Calculated properties

r²SCAN run on tetragonal Y2Ni3TiGe4 in #115 finished: length of lattice vector a = 4.016 Å, c lattice constant = 10.30 Å
GGA-PBEsol run on Ti2WNi in P4/mmm finished: softest optical mode frequency at q = 0 (negative if unstable) = 149.4 cm⁻¹
HSE run on Ba6Au3Sb2As in Immm finished: formation energy per atom = -1.0 eV per atom
PET-OMat-S (machine-learned potential) run on Sr5SSe4 in I4/mmm (remark: without LO-TO splitting) finished: highest Γ-point phonon frequency = 224 cm⁻¹
r²SCAN run on tetragonal Au5Sn4 in #87, (001) slab, film 6.1 angstroms in thickness (remark: doubtful: the k-mesh, or the interpolation on it, may be too coarse) finished: DOS within ~0.2 eV of E_F = 0.318 states/eV per atom
HSE run on Sr2CdO3 in Immm, (010) surface, 10.1 Å film finished: surface formation energy = 0.5 J m⁻²
r²SCAN+D3(BJ)-ATM run on hexagonal SrAuBi in #187, (11-20) slab, film 14.3 angstroms in thickness finished: surface formation energy = 0.7 J m⁻²
r²SCAN+D3(BJ)-ATM run on cubic Nb15In in #221, N_i× center, 32-atom simulation cell finished: DOS within ~0.4 eV of E_F = 0.969 states/eV per atom
PBEsol+DMFT run on orthorhombic HfCoSi in #62 finished: maximum long-time d-shell magnetic moment in the paramagnetic phase = 0.173 μB, instantaneous d-shell moment (maximum over sites) = 1.405 μB
HSE run on tetragonal NiZnAs in #129 finished: computed VBM–CBM gap = 0.0 eV
BEEF-vdW run on ZnBi2F12 in P-1, sheet, 1 layer finished: EA = 8.2 eV
HSE run on monoclinic In2ZrF6 in #12, (010) slab, film 15.5 angstroms in thickness finished: average nearest-neighbor distance = 2.101 Å, z_max − z_min of the slab's atomic positions = 14.19 Å, minimum atomic pair distance r_min = 1.939 Å
GGA-PBEsol run on tetragonal Cs2PoCl2Br4 in #139, Bi_Po center, 1 out of 4 (remark: doubtful: the moment doesn't fit the electron count, so bands are partly filled on this k-mesh) finished: cell spin magnetic moment = 0.508 μB, maximum atom-resolved spin moment = 0.062 μB
HSE run on monoclinic Sr2ScBiO6 in #14, Hf_Sc center, 1 out of 4 finished: computed gap between the highest occupied and lowest unoccupied levels = 0.000 eV
DFT-LDA run on orthorhombic MgZnGa2Al2O8 in #44 finished: average electron effective mass = 0.31 m0
HSE run on tetragonal TaNbAu in #129 finished: volume per atom = 18 Å^3/atom